tetragonal SrCu6Sn2 (P4/mmm, #123) by DFT-r2SCAN → minimum Cu–Cu interatomic distance 2.52 Å, minimum Cu–Sn interatomic distance 2.61 Å, minimum Sr–Sn interatomic distance 3.41 Å
monoclinic BiCdO2Br (P2_1/m, #11) by r2SCAN+rVV10 → minimum Bi–O interatomic distance 2.12 Å, minimum Cd–O interatomic distance 2.26 Å, minimum Cd–Br interatomic distance 2.70 Å